compound  space group  method  remark  result
LaBa2AsO6  Fm-3m  DFT-r2SCAN  -  highest NQR line (O) 1.57 MHz
Y2AgSi2 (yttrium silver silicide)  P4/mbm  DFT-r2SCAN  -  unscreened plasma energy of free electrons 3.60 eV; least unscreened plasma energy over polarisations 3.29 eV; lowest plasmon 14.70 eV; sunlight absorbed by an opaque piece 52 %; daylight through a 10 nm film 32 %; width of hyperbolic range 0.00 eV
V-Mo compound V8Mo3  C2/m  DFT-r2SCAN  -  permittivity at 633 nm (ε1) -1.6; permittivity at 633 nm (ε2) 28
Sc-Ag-Al compound Sc8Ag2Al  C2/m  DFT-r2SCAN  -  mean Bader basin volume (Sc) 17.3 Å³; mean Bader basin volume (Ag) 33.0 Å³; mean Bader basin volume (Al) 37.8 Å³
Na3Tb2DyS6 (sodium terbium dysprosium sulfide)  C2/m  DFT-HSE06  4f levels left out  computed band gap 3.18 eV
Nb3Te4 (niobium telluride)  P6_3/m  r2SCAN+rVV10  -  reflectance (450 nm) 39 %; reflectance (550 nm) 41 %; reflectance (633 nm) 47 %; reflectance (650 nm) 48 %
CuGaAl6  P4/mmm  DFT-r2SCAN  -  reflectance (450 nm) 85 %; reflectance (550 nm) 84 %; reflectance (633 nm) 82 %; reflectance (650 nm) 81 %
TiCuAl  Cmcm  DFT-r2SCAN  -  volume 14.3 Å³ per atom
Na3NiIn2O6 (sodium nickel indium oxide)  C2/m  r2SCAN+U  -  mean Bader basin volume (Na) 7.8 Å³; mean Bader basin volume (Ni) 8.1 Å³; mean Bader basin volume (In) 11.7 Å³; mean Bader basin volume (O) 13.9 Å³
La-Sc-Au-Al compound La2ScAu4Al3  P-4m2  DFT-r2SCAN  -  bulk modulus 94 GPa
Ba3AcInS6 (barium actinium indium sulfide)  R-3c  r2SCAN+rVV10  -  field gradient Vzz (Ba) 4.73 ×10²¹ V/m²; field gradient's asymmetry (Ba) 0.88; quadrupole coupling size (Ba) 27.0 MHz; highest NQR line (Ba) 15.2 MHz; field gradient Vzz (In) -1.72 ×10²¹ V/m²; field gradient's asymmetry (In) 0.00
CdGeO3 perovskite  Pnma  DFT-r2SCAN  -  mean electron mass 0.23 electron masses
Gd3Mg3CuIn2  P-62m  DFT-r2SCAN  -  resistivity times mean free path along worst axis 59.6 ×10⁻¹⁶ Ω m²
Y-Sc-In compound Y5ScIn6  Immm  DFT-r2SCAN  -  reflectance (450 nm) 60 %; reflectance (550 nm) 59 %; reflectance (633 nm) 59 %; reflectance (650 nm) 59 %
Al3PtPdNiZr3  P-6  DFT-r2SCAN  -  elastic constant (C11) 248 GPa; elastic constant (C12) 88.5 GPa; elastic constant (C13) 127 GPa; elastic constant (C33) 205 GPa; elastic constant (C44) 94.7 GPa
NaNb3O8  Pmmn  DFT-r2SCAN  -  elastic constant (C44) 7.0 GPa; elastic constant (C55) 14.3 GPa; elastic constant (C66) 41.6 GPa
Y6Si2AsSe3  C2/m  DFT-r2SCAN  -  absorption of a small sphere in water (400 to 700 nm) 15 μm²/μm³; absorption of a small sphere in water (700 to 1350 nm) 5.7 μm²/μm³
RbGe3NbO9  P-6c2  DFT-r2SCAN  -  quadrupole coupling size (Ge) 24.3 MHz; highest NQR line (Ge) 4.01 MHz; field gradient Vzz (Nb) -2.84 ×10²¹ V/m²; field gradient's asymmetry (Nb) 0.00; quadrupole coupling size (Nb) 22.0 MHz; highest NQR line (Nb) 3.67 MHz
SrAg2PbBr6  R-3  r2SCAN+rVV10  -  mean Bader basin volume (Ag) 20.0 Å³; mean Bader basin volume (Sr) 19.3 Å³; mean Bader basin volume (Pb) 24.8 Å³; mean Bader basin volume (Br) 38.1 Å³
La4Pt2Au5  P2/m  DFT-r2SCAN  -  energy of formation -0.97 eV per atom
KFe4P3O12  P2_1/c  r2SCAN+U  -  mean Bader basin volume (K) 20.0 Å³; mean Bader basin volume (Fe) 10.4 Å³; mean Bader basin volume (P) 2.8 Å³; mean Bader basin volume (O) 15.0 Å³
Sc6NiSb2 (scandium nickel antimonide)  P-62m  DFT-r2SCAN  -  states at the Fermi level 0.66 per eV per atom
Mg2Co5GaB2 (magnesium cobalt gallium boride)  P4/mbm  DFT-r2SCAN  -  plasma frequency 3.44 eV; rms Fermi velocity 3.42 ×10⁵ m/s; resistivity times mean free path 15.3 ×10⁻¹⁶ Ω m²; lowest plasma frequency 2.71 eV; highest plasma frequency 4.57 eV; resistivity times mean free path along best axis 9.21 ×10⁻¹⁶ Ω m²
CaCrRuP2  I-4m2  DFT-r2SCAN  -  states at the Fermi level 0.27 per eV per atom